| Compound | Space group | Theory | Volume per atom [Å3/atom] |
|---|---|---|---|
| vanadium iron ruthenium arsenide (V2FeRuAs2) | P21/m, monoclinic | DFT (r2SCAN) | 14 |